First-principles data

Crystal; Space group; System; expt.; Method; Remark; Result
RhCo8; I4/mmm; V_Co^0 defect (next to 11 Co and 1 Rh), simulation box of 27 atoms; -; PBEsol; -; "near-Fermi-level density of states (DOS, window half-width ≈ 0.4 eV) 1.221 states/eV per atom; spin polarization ratio near the Fermi energy -49.00 %; net spin magnetization integrated over the cell 40.97 μB; maximum local spin moment 1.796 μB"
CoNi2Cu; P4/mmm; -; -; r²SCAN; -; "near-Fermi-level density of states (DOS, window half-width ≈ 0.4 eV) 0.805 states/eV per atom; spin polarization ratio near the Fermi energy -63.79 %; maximum local spin moment 2.006 μB"
Rh3Co7; Amm2; -; -; HSE06; -; computed band-gap energy 0.0 eV
MgFeBi2O6; R3; Li substituting for Mg, 1 in 4; -; PBEsol; doubtful; energy of substitution 1.5 eV
InAl5PAs5; Cm; -; -; PBE0@PBE; -; computed band-gap energy 2.8 eV
WCu4Al3; P4/mmm; (110) surface, 9.7 Å film; -; HSEsol; doubtful: it includes the strain energy of another functional's geometry; specific surface energy 1.5 J/m²
TiCo5Al4; P4/mmm; -; -; r²SCAN; doubtful; formation energy per atom -0.5 eV per atom
CdZn4SeTe4; Cm; V_Te^0 defect (site 1 of 4), 30-atom cell, μi = μi(pure element); -; HSE06; -; E_f 3.1 eV
rock-salt SnTe; Fm-3m; -; a = 6.327 Å (β, cubic), density = 6.45 g/cm³ (cubic); PBEsol; -; "cell parameter a 6.277 angstrom; mass density 6.615 g cm⁻³; avg. NN distance rNN 3.139 angstrom; closest atom–atom distance 3.139 angstrom"
Ta3TeI7; P6_3mc; Se_I defect (site 2 of 3), substituted fraction x = 1/28; -; rVV10; -; energy of substitution 0.2 eV
MnAuO3; P21/m; neutral H interstitial, 30-atom cell; -; r²SCAN; not the ground state; maximum change in position of a host atom 0.227 angstrom
Ta3NiS6; P6_322; Ni_Ta^0 defect (site 2 of 2), simulation box of 40 atoms; -; PBEsol; -; "near-Fermi-level density of states (DOS, window half-width ≈ 0.4 eV) 0.520 states/eV per atom; spin polarization ratio near the Fermi energy 0.00 %; net spin magnetization integrated over the cell 3.23 μB; maximum local spin moment 0.728 μB"
Pb6HfO8; Fm-3m; -; -; WC; doubtful: it includes the strain energy of another functional's geometry; formation energy per atom -1.5 eV per atom
Nb2Se; C2/m; (100) surface, 20.8 Å film; -; vdW-DF-cx; -; computed band-gap energy 0.0 eV
Ta2Ru3; I4/mmm; -; -; vdW-DF-cx; -; near-Fermi-level density of states (DOS, window half-width ≈ 0.4 eV) 0.697 states/eV per atom
In4B4P2SbAs5; I-42m; -; -; PET-OMAD-S (machine-learned potential); -; K0 81 GPa
Rb2LiRhBr6; P-3m1; (11-20) surface plane, t_film = 10.9 Å; -; r²SCAN; -; ionization potential (IP) 6.0 eV
Hf4ZrCu; P4/mmm; -; -; r²SCAN; -; V/N 21 Å³/atom
TaVMn2Ir2Al2; P-4m2; neutral V-on-Mn antisite, 32-atom cell, from the pure elements; -; SCAN+rVV10; doubtful: it includes the strain energy of another functional's geometry; E_f 0.3 eV
Ca2MgCu3Sn4; C222; -; -; r²SCAN; -; near-Fermi-level density of states (DOS, window half-width ≈ 0.4 eV) 0.341 states/eV per atom
SrSn2; P-3m1; Pb substituting for Sn, 1 in 18; -; r²SCAN; -; "cell parameter a 4.593 angstrom; unit cell dimension c 5.452 angstrom; ⟨dNN⟩ (dopant site, 3-fold coordination) 2.983 angstrom; lattice volume change on a per-atom basis 0.284 %"
LiBa5Nb4O15; R-3m; -; -; r²SCAN; -; formation energy per atom -3.1 eV per atom
Cu3AgZn2Zr2Se8; C2; -; -; PBEsol; -; electron effective mass 0.61 m_e
Cs2FeF4; I4/mmm; -; -; PBEsol; -; net magnetization 0.6 μB/atom
YScN2; P-3m1; C_N defect (next to 6 Y), substituted fraction x = 1/24; -; MACE-MPA-0+D3(BJ) (machine-learned potential); -; energy of substitution 4.0 eV
NbW3Se7Te; P3m1; Ta_W defect (site 1 of 3), substituted fraction x = 1/9; -; HSE06+D3(BJ); -; near-Fermi-level density of states (DOS, window half-width ≈ 0.4 eV) 0.274 states/eV per atom
Y3Sc2InN6; Cmmm; -; -; vdW-DF-cx; -; hole effective mass (harmonic mean over directions) 0.332 m_e
low-pressure Mg3BN3; -; Se_Mg defect (3-fold site), substituted fraction x = 1/24; -; HSE06; -; "computed max. energy gap near EF 1.280 eV; computed E_LUMO − E_HOMO 1.280 eV"
CdHg3S2Te2; R3m; -; -; optB88-vdW; -; computed E_LUMO − E_HOMO 0.000 eV
CaZn11; I4_1/amd; Cd_Zn defect (site 1 of 3), substituted fraction x = 1/22; -; r²SCAN; -; near-Fermi-level density of states (DOS, window half-width ≈ 0.4 eV) 0.184 states/eV per atom
RuIr2Cu2Al4; I-4m2; (100) surface plane, t_film = 8.1 Å; -; PBEsol; -; work function Φ 4.3 eV
HfSn2GeO8; Immm; -; -; mBEEF; -; hole effective mass (harmonic mean over directions) 1.657 m_e